Calculations on ordered In₀.₃₇₅Ga₀.₆₂₅Sb (No. 25) with AM05 yield a computed electronic gap between occupied and empty levels of 0.027 eV. With r2SCAN+D3(BJ)-ATM, we obtain for Mo substituting for Nb (site 2 of 2) in BiNbO4 (P-1) (1 in 4) a substitutional energy of 3.46 eV. With PBEsol, we obtain for a neutral La-on-Pd antisite (site 2 of 3) in La2Pd4Zn3In (P-4m2) (30-atom cell) a density of states within about 0.4 eV of the Fermi energy of 0.626 states/eV per atom. Calculations on the (101̄1) facet of YSi₂ (yttrium disilicide) (No. 191) (d_slab = 10.4 Å) with MS-PBEl yield a density of states within about 0.2 eV of the Fermi energy of 0.425 states/eV per atom. With PBEsol, we obtain for the (010) facet of MgNd₂TiO₆ (No. 14) (d_slab = 8.4 Å) a surface energy per unit area of 1.14 J m-2. With PBEsol, we obtain for a neutral vacancy on the Zr sublattice (V_Zr) (site 1 of 2) in ordered Hf₀.₂₅Zr₀.₇₅N (No. 187) (relative to the pure elements, supercell of 32 atoms) a formation energy of 4.62 eV. With r2SCAN, we obtain for TiRh₂Au₆ (No. 71) a formation energy per atom of -0.14 eV/atom. Calculations on a Cu dopant on a Fe site (Cu_Fe) in FeAl₂ (No. 123) (1 in every 8 substituted) with SCAN+rVV10 yield a density of states within about 0.4 eV of the Fermi energy of 0.431 states/eV per atom, a spin polarization near E_F of -9.52 %, a net spin magnetization integrated over the cell of 8.236 μ_B and a largest on-site spin moment of 1.752 μ_B. With r2SCAN+rVV10, we obtain for a Si dopant on a Co site (Si_Co) in Ta₂Co (No. 140) (1 in every 8 substituted) a density of states within about 0.4 eV of the Fermi energy of 0.869 states/eV per atom. Calculations on a neutral native Mn interstitial (Mnᵢ) in stannite CuMn₂InSe₄ (periodic cell with 32 atoms) with r2SCAN0 yield a computed maximum gap around the Fermi energy of 1.798 eV, a computed electronic gap between occupied and empty levels of 1.798 eV, a net spin magnetization integrated over the cell of 5 μ_B and a largest on-site spin moment of 4.541 μ_B. With LDA, we obtain for the (101̄0) facet of CsVMo₂O₈ (No. 164) (d_slab = 4.9 Å) a magnetic moment per atom of 0.17 μB/atom. With PBEsol+D3, we obtain for BaSrSnO₄ (No. 63) a CBM effective mass of 0.36 m_0. With HSE06, we obtain for the (101) surface of ScHf4Rh5 (P4/mmm) (12.6 Å film) a vacuum work function of 3.54 eV. Calculations on Pd₁₂AlCd₃ (No. 229) with r2SCAN yield a mass per unit volume of 10.91 g cm⁻³, an average nearest-neighbor distance ⟨d_NN⟩ of 2.768 Å, an a of 7.935 Å, a mean separation ⟨d⟩ between cadmium and its 12 closest neighbors of 2.821 Å and a mean separation ⟨d⟩ between aluminum and its 12 closest neighbors of 2.759 Å. With PBEsol, we obtain for a (112̄0)-oriented slab of SrAu₂Ga₂Sn (approximately 9 Å thick, with Ag on the outermost Au sites) a vacuum work function of 3.81 eV. With HSE06, we obtain for the (112̄0) facet of ordered BaAgAs₀.₅Sb₀.₅ (No. 187) (d_slab = 4.7 Å) a computed VBM–CBM gap of 1.38 eV.